DFT results

formula & symmetry & theory & result \\
\hline
orthorhombic BaAl2Te2Se2 & Cccm & r2SCAN+rVV10 shifted to the HSE06 gap & energy at which direct absorption first reaches 1 per micrometre 3.70 eV; computed optical absorption onset relative to E_g 0.81 eV; energy at which direct absorption first reaches 10 per micrometre 3.88 eV; α at 589 nm (direct transitions only) 0.00 per μm; ideal solar cell efficiency for a 0.5 μm thick absorber with direct absorption only 0.5 % \\
orthorhombic Rb2KVS4 & Pmmn & r2SCAN+rVV10 & average QTAIM charge of Rb 0.82 e; average QTAIM charge of K 0.86 e; average QTAIM charge of V 1.62 e; average QTAIM charge of S -1.03 e \\